Simulation summary

spinel Ni2GeO4, (001) plane strained biaxially by -2% / GGA-PBEsol / magnetization M: 0.57 μB/atom
YPdAs (yttrium palladium arsenide) [No. 216] / TPSS / mean atomic volume: 21.4 Å^3/atom
C15 NbCr2 [No. 227] / DFT-LDA / theoretical E_gap: 0.00 eV
SiGe [P3m1], at 1.5 GPa / r²SCAN / min. optical phonon freq. at Γ (imag. as negative): 61.53 1/cm